crystal, space group, method, average DOS within approximately ±0.4 eV of the Fermi level [states/eV per atom]
β1-Cu3Al, Fm-3m, DFT-PBEsol, 0.272